r2SCAN predicts that a tungsten-on-hafnium substitution paired with an yttrium-on-hafnium substitution (W_Hf–Y_Hf) in monoclinic hafnia (most stable geometry for each charge state) (remark: the supercell may bias an open shell's anisotropy; not checked against measurements) has a strain derivative of the formation energy in charge state 0 under tensile biaxial strain in the (001) plane of -40 meV/% and a formation energy change per unit tensile strain under [100] uniaxial stress, defect charge 0 of -17 meV/%.